Calculated properties

| compound | space group | system | method | remark | result |
|---|---|---|---|---|---|
| gaseous ZrHF3 | - | name: trifluorohydridozirconium | ωB97M-V//ωB97X-D3(BJ) | - | cation relaxation energy (E$_{relaxed}$ − E$_{neutral}$ geometry) -0.92 eV |
| ordered Hf$_{0.5}$Zr$_{0.5}$O$_{2}$ | P2$_{1}$, No. 4 | As interstitial, ordered alloy, at the chemical-potential limit that minimizes the defect formation energy, μ_As = 0 eV referenced to the element | r2SCAN with HSE06 band edges | a lower state may be missing; not checked against measurements | energy of defect formation with the Fermi level at the gap centre 6.48 eV |
| NH$_{2}$/NH-terminated amorphous Si$_{3}$N$_{4}$ (4.3 NH$_{2}$/nm², 4.3 NH/nm²) | - | bis(acetylacetonato)dioxomolybdenum adsorbed on a full inhibitor layer of acetylacetone (enol) (bound by Hacac + NH2* → C5H7O2* + NH3; 3.4 per nm²), less one molecule per cell,, in-plane cell area 1.16 nm² | rev-vdW-DF2//r2SCAN+rVV10 | not checked against measurements; crowded by its periodic images; one patch of a glass that a learned potential made; the slab has a lower form | adsorption energy for molecular (undissociated) adsorption, negative if favourable -0.96 eV |
| Au1 Bi1 Ca1 | P6$_{3}$mc, No. 186 | crystal structure from r2SCAN | r2SCAN + spin-orbit coupling | without dispersion, so weakly bound layers or chains may lie too far apart; its Fermi surface is small, so slight doping could change this greatly | ballistic-limit conductance per cross-sectional area, current crossing the (0001) plane 0.0346 ×10¹⁵ S/m²; ballistic-limit conductance per cross-sectional area, current crossing the (10$\bar{1}$0) plane 0.0479 ×10¹⁵ S/m²; ballistic-limit conductance per cross-sectional area, current crossing the (11$\bar{2}$0) plane 0.0484 ×10¹⁵ S/m²; ballistic-limit conductance per cross-sectional area, current crossing the (10$\bar{1}$1) plane 0.0456 ×10¹⁵ S/m² |
| reaction Mo((CH3)3CN)2(N(CH3)2)* → Mo((CH3)3CN)(N(CH3)2)* + (CH3)3CN* on Si-terminated Mo3Si(110) | - | - | optB88-vdW//rev-vdW-DF2 | this method puts whole depositions too far uphill | reaction energy with each species adsorbed separately -0.58 eV |
| rhombohedral BaTiO$_{3}$ | - | B at the Ba position | DD-RSH-CAM | not converged with the cell's size; this method missed its lab check on levels | zero-phonon energy for hole capture at a centre of charge 0 3.75 eV; d$_{FC}$ (hole capture, initial charge state 0) 1.10 eV; average phonon energy for hole capture in charge state 0 85 meV; lower limit of the Huang-Rhys parameter for hole capture at q = 0 13.0; classical barrier for nonradiative hole capture in charge state 0 1.58 eV; luminescence band maximum for radiative capture of a hole by the defect with charge 0 2.64 eV |
| bond scission of adsorbed CCCHO that gives CCCO* and H* on ruthenium (10$\bar{1}$5) | - | - | r2SCAN+rVV10//rev-vdW-DF2 | not checked against measurements | reaction energy with each species adsorbed separately -0.09 eV |
| water-induced Si–O bond scission in aqueous Si(OH)$_{3}$-OSiH$_{3}$ (a molecular model of SiO$_{2}$) | - | +6 explicit H2O, pure H2O, associative | ωB97M-V/SMD//B3LYP-D4 | this method missed its lab check | relative electronic energy of the pre-reactive complex (separated reactants set to zero) -59.2 kJ mol⁻¹; electronic energy change from the isolated reactants to the first TS (silicon–oxygen bond formation and hydrogen transfer) 1.3 kJ mol⁻¹; first-intermediate (adduct) electronic energy relative to the free reactants -1.7 kJ mol⁻¹; electronic energy of TS2 (H transfer) relative to the separated reactants 11.3 kJ mol⁻¹; electronic energy ΔE of intermediate 2 (adduct) referenced to the free reactants 4.8 kJ mol⁻¹; electronic energy of the third saddle point (Si-O breaking) relative to the separated-reactant limit 3.4 kJ mol⁻¹ |